Simulation summary

crystal, symmetry, system, theory, result
trigonal Fe5Co7, P3m1, "Mn dopant on a Co site (site 7 of 7), Mn doping level: 14.3%", r2SCAN, a 2.515 angstrom; unit-cell parameter c 25.42 angstrom; mean distance between the dopant and its 12 nearest neighbours 2.583 angstrom; atomic volume change ΔΩ/Ω_0 2.522 %
LaPtAs, P63/mmc, "Ag substituting for Pt, 1 in 8", r2SCAN, a 4.376 angstrom; unit-cell parameter c 8.234 angstrom; mean distance between the dopant and its 3 nearest neighbours 2.560 angstrom; atomic volume change ΔΩ/Ω_0 0.833 %
tetragonal Ca6MoO8, I4/mmm, -, PBEsol, a 6.647 angstrom; unit-cell parameter c 9.399 angstrom
tetragonal YCo9Si2, I4_1/amd, -, PBEsol, a 9.521 angstrom; unit-cell parameter c 6.189 angstrom
alpha-AgAlO2, -, "P dopant on an Al site, site fraction 1/7", r2SCAN, a 2.832 angstrom; unit-cell parameter c 19.34 angstrom; mean distance between the dopant and its 6 nearest neighbours 1.737 angstrom; atomic volume change ΔΩ/Ω_0 1.832 %
orthorhombic ScZr2As, Cmcm, "Si dopant on an As site, site fraction 1/6", r2SCAN, a 3.616 angstrom; b-axis lattice constant 10.66 angstrom; unit-cell parameter c 8.726 angstrom; mean distance between the dopant and its 9 nearest neighbours 2.831 angstrom; atomic volume change ΔΩ/Ω_0 -0.039 %
trigonal InAl5As4Sb2, P3m1, "Hg dopant on an Al site (site 4 of 5), site fraction 1/20", r2SCAN, a 4.155 angstrom; unit-cell parameter c 20.84 angstrom; mean distance between the dopant and its 4 nearest neighbours 2.666 angstrom; atomic volume change ΔΩ/Ω_0 0.526 %
hexagonal MoReSn2S8, P-6m2, -, r²SCAN+D3(BJ), a 3.396 angstrom; unit-cell parameter c 24.18 angstrom